{"compound": "full-Heusler Ni2HfSn", "space_group": "Fm-3m", "system": "r2SCAN structure", "method": "DFT (r2SCAN)", "mean Fermi velocity vF [×10⁵ m/s]": 4.77}
{"compound": "2,2,6,6-tetramethyl-3,5-heptanedione (enol) adsorbed on hydroxylated monoclinic HfO2(-111), with 2.3 terminal OH and 2.3 bridging OH per nm²", "system": "molecularly adsorbed at 0.57 per nm²", "method": "r2SCAN+rVV10", "remark": "not checked against measurements; at best metastable, as a reacted form is lower in r2SCAN+rVV10", "adsorption energy (negative if bound) [eV]": -1.75}
{"compound": "the reaction CH3OH* → CH2OH* + H* on Mo(111)", "method": "r2SCAN+rVV10//rev-vdW-DF2", "remark": "not checked against measurements", "reaction energy relative to isolated adsorbed species, without coadsorbate interactions [eV]": -0.47}
{"compound": "monoclinic (P21/c) HfO2 with Gd on 3.12% of the cation sites and Nb on 3.12% of the cation sites", "system": "stress-free, one quasi-random Hf30GdNbO64 cell", "method": "DFT (PBEsol)", "mean static relative permittivity at constant strain": 18.8, "smallest eigenvalue of the static εr tensor at zero strain change": 15.3, "second-largest principal static permittivity at constant strain": 19.5, "largest principal static dielectric constant at fixed strain": 21.6}
{"compound": "4H-SiC", "system": "Fe substituting for Si (FeSi), 4H polytype, charge -1, spin 5/2, on the hexagonal site of Si, about C3v symmetry, nucleus: Si with 4 C at 1.85 to 1.89 Å, 3.09 Å from the atom with the most spin, mean of 3 alike", "method": "DD-PBE0 on HSE06 geometries", "integrated spin magnetization in the atom's Voronoi volume [electrons]": 0.023}
{"compound": "abstraction reaction MoOCl3 + H → MoOCl2 + HCl in the gas phase", "method": "ωB97M-V//ωB97X-D3(BJ)", "remark": "this method missed its lab check on transition metals' reaction enthalpies", "ΔrH(298 K) [kJ/mol]": -118.6, "reaction free energy ΔG at 100 °C and 1 bar [kJ/mol]": -131.6, "reaction free energy ΔG at 200 °C and 1 bar [kJ/mol]": -135.1, "reaction free energy ΔG at 300 °C and 1 bar [kJ/mol]": -138.4, "reaction free energy ΔG at 400 °C and 1 bar [kJ/mol]": -141.4}
{"compound": "amorphous SiO2 with 4.1 OH/nm²", "system": "reaction O-H* + PH3 → O-PH2* + H2, 1.45 nm² supercell", "method": "r2SCAN+rVV10", "remark": "one patch of a glass that a learned potential made; the slab has a lower form", "bond distance of the new P-O bond in the final state [Å]": 1.64}
{"compound": "Si3N4/Al0.25Ga0.75N stack with interfaces on the polar Al0.25Ga0.75N faces", "system": "N atom (bonded to 3 Si at 1.73 to 1.86 Å; 3.0 Å from the defect's centre; 3.9 Å into the amorphous Si3N4 from the interface at the N face (000-1) of Al0.25Ga0.75N) at an N vacancy (charge +3; 1.8 Å into the amorphous Si3N4 from the interface at the N face (000-1) of Al0.25Ga0.75N) in a stack", "method": "PBEsol ΔSCF on HSE06 geometries", "remark": "atoms' shifts narrowly missed their lab check; one small model of the interface; includes this model's interface dipole", "ΔEB(N 1s) with respect to the mean EB inside the Al0.25Ga0.75N without the defect [eV]": 1.44, "initial-state part of ΔEB(N 1s) w.r.t. the mean EB of interior sites in Al0.25Ga0.75N with the defect absent [eV]": 1.04, "N 1s final-state shift vs. the average peak position in the interior of the pristine Al0.25Ga0.75N [eV]": 0.40}